{"formula": "monoclinic CGe3Si7Sn3", "sg": "#8", "xc": "SCAN", "remark": "doubtful: it includes the strain energy of another functional's geometry", "energy of formation [eV per atom]": 0.2}
{"formula": "monoclinic Lu3O3S3Y", "sg": "#6", "xc": "DFT (PBEsol)", "energy of formation [eV per atom]": -2.8}
{"formula": "tetragonal Ba4O12Sn2TiZr", "sg": "#139", "xc": "MACE-MPA-0+D3(BJ) (machine-learned potential)", "energy of formation [eV per atom]": -2.9}
{"formula": "orthorhombic Hg2SSe", "sg": "#26", "xc": "PET-MAD-S 1.6 (machine-learned potential)", "energy of formation [eV per atom]": -0.2}
{"formula": "orthorhombic Al3Cu2Ir", "sg": "#65", "xc": "PET-MAD-S 1.6 (machine-learned potential)", "energy of formation [eV per atom]": -0.5}
{"formula": "hexagonal NZr", "sg": "#194", "xc": "DFT (PBEsol)", "energy of formation [eV per atom]": -1.6, "observed": "NZr (Fm-3m): formation enthalpy = -87 kcal/mol (298 K)"}
{"formula": "monoclinic Mo2S3Se", "sg": "#6", "xc": "r2SCAN+D3(BJ)", "energy of formation [eV per atom]": -1.0}
{"formula": "trigonal MoS6TiW", "sg": "#156", "xc": "rev-vdW-DF2", "energy of formation [eV per atom]": -1.1}
{"formula": "tetragonal Br5ClK2W", "sg": "#107", "xc": "DFT (PBEsol)", "remark": "doubtful: it includes the strain energy of another functional's geometry", "energy of formation [eV per atom]": -1.2}
{"formula": "monoclinic Hf2O3S5Sn2", "sg": "#8", "xc": "TPSS", "remark": "doubtful: it includes the strain energy of another functional's geometry", "energy of formation [eV per atom]": -1.4}
{"formula": "GeSiO4", "sg": "Pmn21", "xc": "SevenNet-l3i5+D3(BJ) (machine-learned potential)", "energy of formation [eV per atom]": -2.2}
{"formula": "t-HfO2", "xc": "RPBE", "remark": "doubtful: it includes the strain energy of another functional's geometry", "energy of formation [eV per atom]": -3.2, "observed": "HfO2 (phase not stated): formation enthalpy = -1145 kJ/mol (298 K)"}
{"formula": "tetragonal F2Pb", "sg": "#92", "xc": "r2SCAN meta-GGA", "energy of formation [eV per atom]": -2.5, "observed": "F2Pb (phase not stated): formation enthalpy = -158.5 kcal/mol (single crystal, 298 K)"}
{"formula": "Hf3SnGe2Si2O16", "sg": "C2", "xc": "DFT (PBEsol)", "energy of formation [eV per atom]": -2.7}
{"formula": "monoclinic Hf2SSe3", "sg": "#6", "case": "freestanding sheet, 1-layer slab", "xc": "DFT-LDA", "remark": "doubtful: it includes the strain energy of another functional's geometry", "energy of formation [eV per atom]": -1.4}
{"formula": "vacancy-ordered double perovskite Rb2ZrCl6", "sg": "Fm-3m", "xc": "SCAN", "remark": "doubtful: it includes the strain energy of another functional's geometry", "energy of formation [eV per atom]": -2.3}